Simulation summary

We ran r²SCAN on YS₂ (space group P2₁/c, #14) and found that its magnetic moment per atom is 0.00 μB per atom.